Simulation summary

Pt2PdCu3 in P4/mmm, (110) surface, 7.7 Å film; GGA-PBEsol; surface energy 2.01 J/m2
CaTiF6 in Fm-3m, (001) surface, 12.3 Å film; DFT-LDA; calculated bandgap energy 4.71 eV
Hf3Co4Si4 in Immm, neutral Co-on-Hf antisite (6-fold site), 33-atom cell, from the pure elements; DFT-LDA (remark: doubtful: it includes the strain energy of another functional's geometry); formation energy E_f 3.43 eV
NiN2S2 in C2/m, neutral nitrogen vacancy, simulation box of 35 atoms; r²SCAN (remark: doubtful: the moment doesn't fit the electron count, so bands are partly filled on this k-mesh); total spin magnetic moment of the cell 0.556 μ_B; largest on-site spin moment 0.120 μ_B